Calculated properties

partially Br-substituted Si(111):H (one H per top Si atom, 5.2 H nm⁻² exchanged for Br), reaction H(surface) + HBr(g) → Br(surface) + H2(g), periodic surface cell, 1.15 nm² in area by HSE06//r2SCAN+rVV10 (remark: r2SCAN+rVV10 missed its lab check on metals) => mean reaction energy (from zero up to this coverage) -0.64 eV, mean reaction energy (from 2.6 per nm² up to this coverage) -0.55 eV
Si0.5Ge0.5(100)-(2×1), with one H on each dimer atom, after replacing 6.5 H per nm² by Cl, reaction H(surface) + HCl(g) → Cl(surface) + H2(g), 1.23 nm² cell by rev-vdW-DF2//r2SCAN+rVV10 (remark: r2SCAN+rVV10 missed its lab check on metals; one random arrangement of the alloy) => mean reaction energy (from zero up to this coverage) -0.72 eV, mean reaction energy (from 4.9 per nm² up to this coverage) -0.57 eV
initially bare Pt(111), after adsorbing 3.7 Cl per nm², reaction Cl(g) → Cl(surface), 0.80 nm² cell by RPBE//r2SCAN+rVV10 (remark: r2SCAN+rVV10 missed its lab check; r2SCAN+rVV10's magnetism here may be an artefact) => mean reaction energy (from zero up to this coverage) -2.21 eV
F/Cu(111) with 13.7 F atoms nm⁻² adsorbed on the originally clean surface, reaction HF(g) → F(surface) + 1/2 H2(g), periodic surface cell, 0.66 nm² in area by rev-vdW-DF2//r2SCAN+rVV10 (remark: r2SCAN+rVV10 missed its lab check; a rebuilt layer, which a real surface needn't reach) => mean reaction energy (from zero up to this coverage) 0.11 eV
NH2/NH-terminated a-Si3N4 with 5.2 HF/nm² adsorbed (rearranged structure), reaction HF(g) → HF(surface, split or whole), periodic surface cell, 1.16 nm² in area by rev-vdW-DF2//r2SCAN+rVV10 (remark: not checked against measurements; a rebuilt layer, which a real surface needn't reach; its edge-sharing tetrahedra may be unusually reactive; one patch of a glass that a learned potential made) => mean reaction energy (from zero up to this coverage) -1.85 eV, mean reaction energy (from 3.4 per nm² up to this coverage) -1.55 eV
reconstructed hydroxylated (0001) surface of hexagonal La2O3 with 7.5 of its OH groups per nm² replaced by fluorine, reaction OH(surface) + HF(g) → F(surface) + H2O(g), periodic surface cell, 1.20 nm² in area by RPBE//r2SCAN+rVV10 (remark: not checked against measurements) => mean reaction energy (from zero up to this coverage) -0.87 eV, mean reaction energy (from 5.0 per nm² up to this coverage) -0.81 eV
RuAl(110) surface carrying 16.0 adsorbed chlorine atoms per nm², with no adsorbates beforehand, reaction HCl(g) → Cl(surface) + 1/2 H2(g), periodic surface cell, 1.00 nm² in area by r2SCAN+rVV10 (remark: this method missed its lab check; a rebuilt layer, which a real surface needn't reach; r2SCAN+rVV10's magnetism here may be an artefact) => mean reaction energy (from zero up to this coverage) -0.97 eV
initially bare Mo(110), after adsorbing 4.8 Br per nm², reaction 1/2 Br2(g) → Br(surface), 0.84 nm² cell by r2SCAN+rVV10 (remark: this method missed its lab check) => mean reaction energy (from zero up to this coverage) -3.07 eV, mean reaction energy (from 3.6 per nm² up to this coverage) -3.01 eV
Cl/W(110) with 14.2 Cl atoms nm⁻² adsorbed on the originally clean surface, reaction Cl(g) → Cl(surface), periodic surface cell, 0.85 nm² in area by RPBE//r2SCAN+rVV10 (remark: r2SCAN+rVV10 missed its lab check; a rebuilt layer, which a real surface needn't reach) => mean reaction energy (from zero up to this coverage) -2.84 eV
AlN(10-10), with one OH on each top Al and one H on each top N, after replacing 6.5 OH per nm² by Cl, reaction OH(surface) + HCl(g) → Cl(surface) + H2O(g), 0.93 nm² cell by rev-vdW-DF2//r2SCAN+rVV10 (remark: not checked against measurements; the starting surface has a lower form) => mean reaction energy (from zero up to this coverage) -0.02 eV, mean reaction energy (from 4.3 per nm² up to this coverage) 0.11 eV
hydroxylated monoclinic HfO2(-111) surface bearing 2.3 terminal OH/nm² and 2.3 bridging OH/nm², after 0.8 OH/nm² were substituted by Br, reaction OH(surface) + HBr(g) → Br(surface) + H2O(g), periodic surface cell, 1.31 nm² in area by HSE06//r2SCAN+rVV10 (remark: not checked against measurements) => mean reaction energy (from zero up to this coverage) -0.51 eV
rearranged form of α-cristobalite SiO2(101) with NH2, after replacing 2.5 NH2 per nm² by Cl, reaction NH2(surface) + HCl(g) → Cl(surface) + NH3(g), periodic surface cell, 1.63 nm² in area by HSE06//r2SCAN+rVV10 (remark: not checked against measurements; the surface is metastable, as it has a lower form) => mean reaction energy (from zero up to this coverage) -0.30 eV, mean reaction energy (from 1.2 per nm² up to this coverage) -0.28 eV
N-covered Ge(100) at 6.3 N atoms/nm², starting from the clean p(2×2) buckled-dimer surface, reaction 1/2 N2(g) → N(surface), periodic surface cell, 1.28 nm² in area by RPBE//r2SCAN+rVV10 (remark: r2SCAN+rVV10 missed its lab check on metals; a rebuilt layer, which a real surface needn't reach) => mean reaction energy (from zero up to this coverage) 0.53 eV, mean reaction energy (from 3.1 per nm² up to this coverage) 0.57 eV
hydroxylated bixbyite Y2O3(111) slab with 3.1 OH_br per nm² plus 2.1 adsorbed HF per nm², reaction HF(g) → HF(surface, split or whole), periodic surface cell, 1.94 nm² in area by HSE06//r2SCAN+rVV10 (remark: not checked against measurements) => mean reaction energy (from zero up to this coverage) -2.11 eV, mean reaction energy (from 1.0 per nm² up to this coverage) -2.10 eV
N/Al(110) with 8.9 N atoms nm⁻² adsorbed on the originally clean surface, reaction N(g) → N(surface), periodic surface cell, 0.90 nm² in area by rev-vdW-DF2//r2SCAN+rVV10 (remark: r2SCAN+rVV10 missed its lab check; a rebuilt layer, which a real surface needn't reach) => mean reaction energy (from zero up to this coverage) -7.09 eV
initially bare NiAl(110), after adsorbing 8.7 O per nm², reaction O(g) → O(surface), 0.92 nm² cell by r2SCAN+rVV10 (remark: this method missed its lab check; a rebuilt layer, which a real surface needn't reach; r2SCAN+rVV10's magnetism here may be an artefact) => mean reaction energy (from zero up to this coverage) -6.65 eV
HCl-adsorbed a-Al2O3 (5.4 HCl/nm², initially bare surface), reaction HCl(g) → HCl(surface, split or whole), periodic surface cell, 1.11 nm² in area by rev-vdW-DF2//r2SCAN+rVV10 (remark: not checked against measurements; a rebuilt layer, which a real surface needn't reach; one patch of a glass that a learned potential made) => mean reaction energy (from zero up to this coverage) -1.36 eV, mean reaction energy (from 2.7 per nm² up to this coverage) -0.85 eV
rearranged form of fluorinated β-Ga2O3(010), with terminal F and bridging F, after replacing 1.5 O per nm² by 2 F each, reaction O(surface) + F2(g) → 2 F(surface) + 1/2 O2(g), periodic surface cell, 1.37 nm² in area by RPBE//r2SCAN+rVV10 (remark: not checked against measurements) => mean reaction energy (from zero up to this coverage) -3.58 eV
F/Ir(111) with 5.2 F atoms nm⁻² adsorbed on the originally clean surface, reaction 1/2 F2(g) → F(surface), periodic surface cell, 0.76 nm² in area by r2SCAN+rVV10 (remark: this method missed its lab check) => mean reaction energy (from zero up to this coverage) -2.64 eV, mean reaction energy (from 3.9 per nm² up to this coverage) -2.61 eV
hydroxylated anatase TiO2(001), with 4.7 terminal OH per nm², after replacing 0.8 OH per nm² by Br, reaction OH(surface) + HBr(g) → Br(surface) + H2O(g), periodic surface cell, 1.28 nm² in area by HSE06//r2SCAN+rVV10 (remark: not checked against measurements; a rebuilt layer, which a real surface needn't reach) => mean reaction energy (from zero up to this coverage) -0.08 eV
initially bare Ru(0001), after adsorbing 7.9 N per nm², reaction 1/2 N2(g) → N(surface), 0.76 nm² cell by RPBE//r2SCAN+rVV10 (remark: r2SCAN+rVV10 missed its lab check) => mean reaction energy (from zero up to this coverage) -0.21 eV, mean reaction energy (from 5.3 per nm² up to this coverage) 0.28 eV
TiN(111), with a full layer of O in the places of the next N, after adsorbing 9.7 F per nm², reaction F(g) → F(surface), periodic surface cell, 0.93 nm² in area by rev-vdW-DF2//r2SCAN+rVV10 (remark: not checked against measurements; a rebuilt layer, which a real surface needn't reach) => mean reaction energy (from zero up to this coverage) -4.65 eV
(010)-oriented NiSi (Pnma axes, b shortest) with 10.6 fluorine atoms per square nanometer adsorbed on its previously bare surface, reaction F(g) → F(surface), periodic surface cell, 1.13 nm² in area by rev-vdW-DF2//r2SCAN+rVV10 (remark: not checked against measurements; a rebuilt layer, which a real surface needn't reach; the starting surface has a lower form) => mean reaction energy (from zero up to this coverage) -5.16 eV
wurtzite ZnO(0001) hydroxylated with 5.6 bridging OH per nm², after adsorption of 5.5 HCl per nm², reaction HCl(g) → HCl(surface, split or whole), periodic surface cell, 1.08 nm² in area by r2SCAN+rVV10 (remark: not checked against measurements; a rebuilt layer, which a real surface needn't reach; the polar slab has an unscreened field) => mean reaction energy (from zero up to this coverage) -2.04 eV, mean reaction energy (from 3.7 per nm² up to this coverage) -1.69 eV